First-principles data

Q: What does transition-state theory on rev-vdW-DF2//r2SCAN+rVV10 (no better than guessing on published processes) give for the initial uptake of HfCl4 with no inhibitor on wurtzite CoO(0001) with 5.7 bridging OH per nm² (a model of cobalt's native oxide) versus amorphous SiO2 with 4.1 OH per nm² (precursor pressure of 10 Pa) (remark: this method missed its lab check on sticking probabilities; first steps on ideal surfaces, not a film's selectivity; one patch of a glass that a learned potential made; the slab has a lower form; this approach missed its lab check on selectivity; this method nearly closes the oxide's gap; uptake on oxidised Co may be too high)?
A: The log10 of the uptake rate on oxidised Co over that on SiO2 (150 °C) is 0.1, the log10 of the uptake rate on oxidised Co over that on SiO2 (250 °C) is 0.4 and the log10 of the uptake rate on oxidised Co over that on SiO2 (350 °C) is 1.0.